Calculated properties

According to TASK, missing O atom with N added, near the boundary of amorphous Al₂O₃ on amorphous InGaZn₄O₇ (a-Al₂O₃ side of interface 1, d = 1.9 Å) (remark: one site in one model; one charge is only metastable; the glass itself may hold the carrier; includes a wider rearrangement of the stack; the same calculation in HSE06 missed its lab check) has a (+5/+4) charge transition level above the a-InGaZn₄O₇ VBM of -0.43 eV.